Calculated properties

| Formula | System | Theory | Remark | Shortest bond from adsorbate C to surface Ta [Å] |
|---|---|---|---|---|
| adsorbed W(CO)₆ on the distorted bare c-TaN(100) surface | coverage 0.65 per nm², intact | rev-vdW-DF2 | the thin slab distorts; the surface is metastable, as it has a lower form | 2.07 |